First-principles data

According to B2GP-PLYP-D3(BJ)//ωB97X-D3(BJ), gaseous GaMe2I (name: iododimethylgallium) (remark: not checked against measurements) has an IE_ad of 8.71 eV and an adiabatic electron affinity E<sub>ea</sub> of 0.60 eV.
At the PBE0-D3(BJ)//ωB97X-D3(BJ) level, gaseous MnO(OH)2 (name: dihydroxooxomanganese) (remark: not checked against measurements; a ground state's spin is unsure) shows an IE_ad of 9.86 eV.
At the PBE0-D3(BJ)//ωB97X-D3(BJ) level, gaseous BCl(NMe2)2 (name: chlorobis(dimethylamino)borane) (remark: not checked against measurements) shows an IE_ad of 7.80 eV.
According to B2GP-PLYP-D3(BJ)//ωB97X-D3(BJ), gaseous TaCl4(NEt2) (name: tetrachloro(diethylamido)tantalum) (remark: not checked against measurements; the ion is at best metastable) has an IE_ad of 8.41 eV.
At the B2GP-PLYP-D3(BJ)//ωB97X-D3(BJ) level, gaseous CuO2 (name: copper dioxide) (remark: not checked against measurements; a ground state's spin is unsure) shows a first adiabatic ionization energy (cation relaxes to a rearranged structure) of 9.72 eV.
According to B2GP-PLYP-D3(BJ)//ωB97X-D3(BJ), gaseous Rh(O2CH)2 (name: bis(formato)rhodium) (remark: not checked against measurements; a ground state's spin is unsure) has an IE_ad of 9.20 eV.
At the r2SCAN-D4//ωB97X-D3(BJ) level, gaseous ZnEt(CF3) (name: ethyl(trifluoromethyl)zinc) (remark: not checked against measurements) shows an IE_ad of 8.83 eV, an adiabatic electron affinity E<sub>ea</sub> of 0.28 eV and a vertical electron detachment energy of the anion of 1.22 eV.
According to ωB97M-V//ωB97X-D3(BJ), gaseous SiF (name: fluorosilylidyne radical) has an IE_ad of 7.16 eV and an adiabatic electron affinity E<sub>ea</sub> of 0.74 eV.
At the PBE0-D3(BJ)//ωB97X-D3(BJ) level, gaseous AsFCl2 (name: dichlorofluoroarsine) (remark: not checked against measurements) shows an IE_ad of 10.72 eV, an adiabatic electron affinity E<sub>ea</sub> of 1.65 eV and a vertical electron detachment energy of the anion of 3.71 eV.
According to ωB97M-V//ωB97X-D3(BJ), gaseous Cr(O)H(OiPr) (name: hydrido(isopropoxo)oxochromium) (remark: not checked against measurements) has an IE_ad of 8.97 eV.
At the ωB97M-V//ωB97X-D3(BJ) level, gaseous SiCl3OSiCl2 (remark: not checked against measurements) shows a first adiabatic ionization energy (cation relaxes to a rearranged structure) of 7.03 eV.
According to B2GP-PLYP-D3(BJ)//ωB97X-D3(BJ), gaseous AsH2(NHtBu) (name: (tert-butylamino)arsine) (remark: not checked against measurements; the ion is at best metastable) has an IE_ad of 7.88 eV.
According to r2SCAN-D4//ωB97X-D3(BJ), gaseous C2F3 (name: trifluorovinyl radical) (remark: a ground state's spin is unsure) has an IE_ad of 9.71 eV.
According to PBE0-D3(BJ)//ωB97X-D3(BJ), gaseous AlBr2 (name: aluminium dibromide) has an IE_ad of 7.66 eV.
According to B2GP-PLYP-D3(BJ)//ωB97X-D3(BJ), gaseous Ni(OH)(Me-amd) (name: (N,N'-dimethylacetamidinato)(hydroxo)nickel) (remark: not checked against measurements; a ground state's spin is unsure) has an IE_ad of 7.61 eV.
According to ωB97M-V//ωB97X-D3(BJ), gaseous FeH(CO)3 (name: tricarbonylhydridoiron) (remark: not checked against measurements; far from the other functionals) has an IE_ad of 7.45 eV.
According to PBE0-D3(BJ)//ωB97X-D3(BJ), gaseous Mo(MeCp)(CO)2 (name: dicarbonyl(methylcyclopentadienyl)molybdenum) (remark: a ground state's spin is unsure) has an IE_ad of 6.81 eV.
At the ωB97M-V//ωB97X-D3(BJ) level, gaseous Ti(vinyl)3 (name: trivinyltitanium) (remark: not checked against measurements) shows an IE_ad of 6.24 eV.
According to r2SCAN-D4//ωB97X-D3(BJ), gaseous SiClBr2 (name: dibromochlorosilyl radical) has an IE_ad of 7.79 eV.
At the ωB97M-V//ωB97X-D3(BJ) level, gaseous GaH2(NiPr2) (name: (diisopropylamido)dihydridogallium) (remark: not checked against measurements) shows an IE_ad of 7.42 eV.
According to CCSD(T)//ωB97X-D3(BJ), gaseous AsH2(OtBu) (name: (tert-butoxy)arsine) (remark: not checked against measurements; the ion is at best metastable) has an IE_ad of 8.76 eV, an adiabatic electron affinity E<sub>ea</sub> of -0.29 eV and a vertical electron detachment energy of the anion of 1.09 eV.
According to PBE0-D3(BJ)//ωB97X-D3(BJ), gaseous NH2F (name: fluoroamine) (remark: not checked against measurements) has an IE_ad of 10.19 eV, an adiabatic electron affinity (optimised anion fragmented but still loosely held together) of 1.24 eV and an anion VDE (anion is a weakly bound complex of fragments) of 3.78 eV.
According to B2GP-PLYP-D3(BJ)//ωB97X-D3(BJ), gaseous AsH2Br (name: bromoarsine) (remark: not checked against measurements) has an IE_ad of 9.58 eV, an adiabatic electron affinity E<sub>ea</sub> of 1.06 eV and a vertical electron detachment energy of the anion of 2.29 eV.
According to r2SCAN-D4//ωB97X-D3(BJ), gaseous CoCp(N2) (name: (cyclopentadienyl)(dinitrogen)cobalt) (remark: not checked against measurements) has an IE_ad of 7.20 eV and an adiabatic electron affinity E<sub>ea</sub> of 0.84 eV.